{"formula": "the gas-phase reaction TiEt4 + H2O → TiEt3(OH) + C2H6", "xc": "CCSD(T)//PBE0-D3(BJ)", "remark": "not checked against measurements", "enthalpy of reaction at 298 K [kJ mol⁻¹]": -182.6}
{"formula": "amorphous MoO₃ with 4.1 OH/nm² (model of the native oxide on Mo)", "case": "reaction O-H* + MoO2Cl2 → O-MoOCl2(OH)*, lateral cell area: 1.46 nm²", "xc": "rev-vdW-DF2//r2SCAN+rVV10", "remark": "r2SCAN+rVV10 missed its lab check on barriers; an approximate top, which may be no true saddle; one patch of a glass that a learned potential made", "energy barrier with respect to the adsorbed state [eV]": 0.53, "saddle-point energy relative to the isolated reactants [eV]": -0.23}
{"formula": "o-HfO₂ (Pca2₁, polar) with 4.69% of O sites vacant and uncompensated", "case": "Hf₃₂O₆₁ cell at its equilibrium lattice parameters", "xc": "HSE06 on r2SCAN+rVV10 geometries", "remark": "not checked against measurements", "calculated E_gap (counting any defect levels) [eV]": 1.8}
{"formula": "hydroxylated (101) face of α-cristobalite (SiO₂) bearing 4.9 Q³ silanols per nm²", "case": "etch step (*O)2SiF2 + CH2F2(g) → (*O)SiF3 + *OCH2F (CH2F2 breaking the Si-O back bond; once the site has reacted with 1 HF), periodic slab with a lateral area of 1.63 nm²", "xc": "transition-state theory on HSE06-D3(BJ)//r2SCAN+rVV10", "remark": "r2SCAN+rVV10 missed its lab check on barriers", "log10 of the reaction rate per free site in s⁻¹ from the gas phase at 1 Torr and 25 °C": -36.8, "log10 of the reaction rate per free site in s⁻¹ from the gas phase at 1 Torr and 250 °C": -20.5, "log10 of the reaction rate per free site in s⁻¹ from the gas phase at 1 Torr and 600 °C": -11.5, "log10(k/s⁻¹) for barrier crossing from the adsorbed state at 25 °C": -30.7, "log10(k/s⁻¹) for barrier crossing from the adsorbed state at 250 °C": -12.7, "log10(k/s⁻¹) for barrier crossing from the adsorbed state at 600 °C": -3.0}
{"formula": "Si(100)-(2×1) with two H atoms per dimer, one at each end", "case": "Mo atom (in Cl2HMoO; bonded to O, H and 2 Cl, and to Si of the surface) of reacted MoO2Cl2 (split into Cl2HMoO (with H from the slab, on Si) and O (on Si)), coverage 0.85 × 10¹⁴ cm⁻²", "xc": "r2SCAN on r2SCAN+rVV10 geometries", "remark": "other products may be lower; less sure, as electrons probably drifted into a level that the hole pulls down", "Bader charge on core-ionised Mo, counting the hole's positive charge [e]": 1.34, "Bader electron gain ΔN of the adsorbate in response to core ionization (overestimates the transferred charge)": 0.80}
{"formula": "AlN in non-crystalline form", "case": "reaction Al-N + HF → Al-F + H-N of one molecule with one Al-N bond, at one representative 1.86 Å Al–N bond, attacked Al coordinated by 4 N, leaving N by 4 Al at 84°, 112° and 136° to that bond", "xc": "r2SCAN+rVV10", "remark": "a learned potential made the glass; other bonds change too; the molecule falls apart with no barrier; the attacked bond doesn't fully break", "ZPE correction to the reaction energy (from the gas-phase molecule and pristine glass) [eV]": 0.12}
{"formula": "the gas-phase dissociative ionization e⁻ + BH(OH) → B(OH)⁺ + H + 2 e⁻", "xc": "CCSD(T)//ωB97X-D3(BJ)", "remark": "not checked against measurements", "thermochemical threshold at 0 K [eV]": 12.02}
{"formula": "SiHI₃(ads) → SiI₃(ads) + H(ads) on the Cu(111) surface", "xc": "harmonic transition-state theory on rev-vdW-DF2", "remark": "this method missed its lab check on barriers; it probably has a faster way to split; no saddle was found on the path; further bonds break past the saddle", "log10(k_f/s⁻¹) at 200 °C": 10.9, "log10(k_f/s⁻¹) at 300 °C": 11.3, "log10(k_f/s⁻¹) at 400 °C": 11.6, "log10(k_rev/s⁻¹) at 300 °C, per site at unit coverages": 1.7, "log10 of the reactive sticking coefficient at 300 °C": 0.0}
{"formula": "amorphous gallium zinc oxide with an atomic Ga:Zn ratio of 2:1", "case": "Zn atom (neighbours O at 1.92, 1.95 and 2.01 Å; nearest metal Ga at 2.85 Å; 1.58 Å from the defect) at an O vacancy (charge +1; the missing O was bonded to 2 Ga and 1 Zn; nearest metals Zn at 1.6 Å, Ga at 1.7 Å, Ga at 3.1 Å, Ga at 3.3 Å and Ga at 3.3 Å)", "xc": "HSE06 on r2SCAN geometries", "remark": "a learned potential made the glass; this form is never the stable one in HSE06", "s-like net spin within the atom's PAW radius [electrons]": 0.070, "p spin population ρ_p inside the atom's PAW sphere [electrons]": 0.060, "d-projected spin population within the atomic PAW sphere [electrons]": 0.007}
{"formula": "180° domain wall on (010) in polar orthorhombic (Pca21) ZrO₂", "case": "with the tetragonal pattern reversed and the polar layers shifted by half a cell, strained across the polar axis by 0% along a and +3% along b", "xc": "r²SCAN", "remark": "not checked against measurements", "polarisation jump ΔP across the wall, oxygen not leaving its cation tetrahedron [μC/cm²]": 92.8}
{"formula": "am-Ga₂O₃", "case": "Ga atom (bonded to 4 O at 1.82 to 2.00 Å), defect-free, melt-quenched sample 4", "xc": "LAK on r2SCAN geometries", "remark": "such values missed their lab check; a learned potential made the glass", "NQCC C_Q for Ga-71 [MHz]": 26.1}
{"formula": "CN surface species on an Al₃Ti(110) slab with aluminum termination", "xc": "RPBE//rev-vdW-DF2", "remark": "the same calculation in rev-vdW-DF2 missed its lab check", "ΔE_form with CH₄, NH₃ and H₂ gases as the energy reference [eV]": 2.72}
{"formula": "nickel replacing one host atom in the outermost plane of the rhodium (100) surface", "xc": "r2SCAN+rVV10 on rescaled rev-vdW-DF2 geometries", "remark": "the same calculation in rev-vdW-DF2 missed its lab check on pure metals; run without spin, though it may be magnetic", "formation energy of substitutional Ni with respect to elemental solid Rh and ferromagnetic bulk Ni [eV]": 0.08, "impurity segregation energy, E(this site) − E(same site type 3.7 Å deep) [eV]": -0.23}
{"formula": "one CH4 molecule on free-standing monolayer h-BN with a ten-atom hole (two fused rings) whose 8 rim atoms each carry one H", "case": "the relaxed defect's two sides differ, and one is called the upper, in its physisorption well on the way out below", "xc": "HSE06-D3(BJ) on r2SCAN+rVV10 geometries", "calculated Γ-point band gap (94-atom sheet supercell) [eV]": 5.64}
{"formula": "Ag(111) with a terrace Cl coverage of 3.5 nm⁻²", "case": "etch step *AgCl + *Cl → AgCl2(g) (the Ag is an adatom, and takes Cl from the terrace), lateral cell area of 1.15 nm²", "xc": "RPBE//r2SCAN+rVV10", "remark": "not checked against measurements; the open-shell product is less sure; the product is barely a minimum", "overall activation barrier including product desorption (maximum energy increase from any state to a subsequent one) [eV]": 1.65}
{"formula": "hydrogen loss from adsorbed SiHI (SiHI* → SiI* + H*) on the Ni/Si-terminated NiSi(010) slab with bulk axes b < a < c", "xc": "r2SCAN+rVV10//rev-vdW-DF2", "remark": "not checked against measurements", "surface reaction energy ΔE, each adsorbate in its own cell [eV]": -0.28}